Simulation summary

| formula | space group | system | theory | remark | result |
|---|---|---|---|---|---|
| Be2Cd2Zn3S7 (beryllium cadmium zinc sulfide) | Cm, #8 | neutral S vacancy defect (next to 1 Be, 1 Cd and 2 Zn), supercell size: 42 atoms | GW (G₀W₀@r2SCAN) | - | theoretical widest gap near the Fermi level 3.257 eV; theoretical gap between filled and empty levels 3.257 eV |
| Ag3Al5 | P2/m | - | r²SCAN | - | density of states within about 0.4 eV of the Fermi level 0.289 states/eV per atom |
| LaCu2SnSb | P4/nmm | (110) surface, 8.8 Å film | BEEF-vdW | - | density of states within about 0.2 eV of the Fermi level 0.402 states/eV per atom |
| Rb2KNbO4 (rubidium potassium niobium oxide) | I-42m, #121 | neutral H interstitial, supercell size: 32 atoms | HSE | doubtful | net spin moment of the cell 0.500 μB; largest spin moment on one atom 0.014 μB |
| In3Ga2AlN6 | P2 | - | r²SCAN | - | lattice constant a 4.768 Å; lattice constant b 4.736 Å; lattice constant c 7.393 Å |
| (001) Ga4SiO8 surface | C2/m, #12 | 15.1-Å-thick slab | r²SCAN | - | ionization energy 6.9 eV |
| Sr-Mg-Ni-Ga compound SrMgNiGa | R3m, #160 | - | GAM | - | density of states within about 0.4 eV of the Fermi level 0.662 states/eV per atom |
| Al2NP | P-4m2, #115 | neutral P interstitial, supercell size: 32 atoms | rev-vdW-DF2 | doubtful: the average over energy may be far from the value at the Fermi level itself, and can even change the other way | density of states within about 0.4 eV of the Fermi level 0.111 states/eV per atom |
| Ni2Pt2AlSi7 (nickel platinum aluminum silicide) | Fmm2, #42 | - | MACE-MPA-0 (machine-learned potential) | - | transverse speed of sound in a polycrystal 2.306 km/s; elastic Debye temperature 314.4 K |
| Mg2Pb5Se7 (magnesium lead selenide) | P-1, #2 | neutral Mg interstitial, 28-atom cell, chemical potentials of the pure elements | HSE | doubtful: it includes the strain energy of another functional's geometry | defect formation energy 1.0 eV |
| SnAg2GeBr6 | R3, #146 | neutral H interstitial, supercell size: 40 atoms | HSE | - | theoretical widest gap near the Fermi level 2.178 eV; theoretical gap between filled and empty levels 0.000 eV |
| Ag-In-Sn compound Ag2In2Sn | P4/mbm, #127 | - | MACE-MPA-0 (machine-learned potential) | - | energy of formation 0.0 eV/atom |